Within LAK, ordered Ge₁.₅Si₁.₅N₄ in No. 174 (remark: doubtful) is found to have a hole effective mass (harmonic mean over directions) of 6.155 mₑ.
Within r²SCAN, WMo3 in Cmmm (-4.5% uniaxial strain along [010], other dimensions held) (remark: without LO-TO splitting) is found to have an ω_max(Γ) of 287 1/cm.
ZrGeO₄ in No. 65 was studied in GW (G₀W₀@PBE), where its computed E_gap equals 2.83 eV.
Within PBEsol, LaB₂ in No. 191 (under biaxial strain of +3% in the (112̄0) plane) (remark: without LO-TO splitting) is found to have an ω_max(Γ) of 698 1/cm.
Within PBEsol, MnSe in No. 225 (at 3 GPa) is found to have an elastic modulus C12 of 18.34 GPa, an elastic modulus C44 of 26.51 GPa, a max. atomic spin moment m_s of 3.921 Bohr magnetons, an isotropic Poisson ratio (VRH) of 0.249, a longitudinal wave velocity of the polycrystalline aggregate of 4.343 km/s and a transverse wave speed c_T in a polycrystalline solid of 2.509 km/s.
Within PBEsol, CoFeCTe in Pmn21 is found to have a cell volume per atom of 13.2 Å^3/atom.
Within PBE, PbCdSSe in P3m1 is found to have a cell volume per atom of 33.1 Å^3/atom.
A sheet of PtSe₂ was studied in r²SCAN, where its CBM depth below vacuum equals 4.37 eV.